ordered Ga₀.₅Al₁.₅NP (P3m1, no. 156), (0001) plane strained biaxially by +4.5% / DFT (r2SCAN) / lowest optical phonon at the zone centre (negative if imaginary): 91.00 cm⁻¹
InSrBa₂C (P4/mmm, no. 123) / DFT (PBEsol) / volume: 32.9 Å³/atom
Cd₆Te₅Se (Cm, no. 8), (010) plane strained biaxially by +2.25% / MACE-MPA-0 (machine-learned potential) / volume: 36.5 Å³/atom
SnPb₂SeTe₂ (Imm2, no. 44) / hybrid DFT (HSE06) / calculated smallest direct gap: 0.530 eV / hole mass (harmonic mean over directions): 0.092 m_e
In2Ga2AsSb3 (Pmm2), -1% biaxial strain in the (100) plane / SG4 / energy relative to the unstrained cell: 1.696 meV/atom / mean in-plane stress, positive in tension: -0.912 GPa
InPd₇ (I4/mmm, no. 139) / v2-sregTM / density of states within about 0.2 eV of the Fermi level: 1.227 states/eV per atom
CoMoTiHf (P4mm, no. 99), at the lattice parameters of HfTiMoPt / DFT (LDA) / density of states within about 0.2 eV of the Fermi level: 1.019 states/eV per atom / mean Fermi velocity: 2.875 10⁵ m/s / largest spin moment on one atom: 0.000 μB
selenium oxydifluoride (P2₁/m, no. 11), at 3 GPa / PBEsol+D3 (remark: without LO-TO splitting) / highest zone-center phonon: 929 cm-1
HfSi3O8 (Immm) / hybrid DFT (HSE06) / calculated band gap: 5.49 eV
CoRhP (F4̄3m, no. 216) / DFT (PBEsol) / bulk modulus: 248 GPa
ThOsH6 (R-3m), +3% biaxial strain in the (10-10) plane, other dimensions held / DFT (r2SCAN) / mean distance to the nearest neighbour: 1.794 Å / shortest distance from Os to its first shell of neighbours: 1.690 Å / longest distance from Os to its first shell of neighbours: 1.691 Å
IrRuO4 (P-421m), 2 + 2 superlattice / DFT (r2SCAN) / density: 9.419 g/cm³ / mean distance to the nearest neighbour: 1.947 Å / lattice constant a: 4.481 Å / lattice constant c: 6.273 Å / mean distance from Ru to its 6 nearest neighbours: 1.970 Å / mean distance from Ir to its 6 nearest neighbours: 1.979 Å
FeFrF₆ (R3̄, no. 148) / hybrid DFT (HSE06) / calculated band gap: 4.13 eV
LaH2I (P-3m1), +5.4% shear strain between [11-20] and [0001] / r²SCAN+D3(BJ) / energy relative to the unstrained cell: 1.431 meV/atom / shear stress: 0.379 GPa
ordered Sr₁.₅Ca₁.₅Ga₂As₄ (C2, no. 5) / DFT (PBEsol) (remark: doubtful) / static dielectric constant: 21.8
Al₆P₃SbAs₂ (Cm, no. 8), at the lattice parameters of Ga₆P₃SbAs₂ / GFN1-xTB (tight binding) (remark: without LO-TO splitting) / highest zone-center phonon: 366 cm-1
ZrAgSn (P63mc) / hybrid DFT (HSE06) / density of states within about 0.2 eV of the Fermi level: 0.365 states/eV per atom
PtHf (P4/nmm, no. 129) / hybrid DFT (HSE06) / density of states within about 0.4 eV of the Fermi level: 0.601 states/eV per atom
ordered Sn₀.₄Ge₀.₂Si₀.₄ (R3̄m, no. 166), (0001) plane strained biaxially by -0.8% / mBEEF / density of states within about 0.2 eV of the Fermi level: 0.093 states/eV per atom
MgNbI4 (R-3m) / SCAN+rVV10 (remark: doubtful: it includes the strain energy of another functional's geometry) / formation energy: -0.87 eV/atom
Cu3Au-type InNi₃ / HSE12 / volume: 13.0 Å³/atom
Fe₅SiAs (P4/mmm, no. 123), (001) plane strained biaxially by -1% / DFT (PBEsol) / magnetic moment: 1.27 μB/atom
ordered ScTe₀.₅Se₀.₅ (P6̄m2, no. 187), ε = +4.5% along [0001], all other strain components zero / WC / density of states within about 0.2 eV of the Fermi level: 0.845 states/eV per atom / mean Fermi velocity: 2.681 10⁵ m/s
ordered Cd₀.₂Mg₀.₈S₀.₄Se₀.₆ (R3m, no. 160) / DFT (PBEsol) / static dielectric constant: 7.6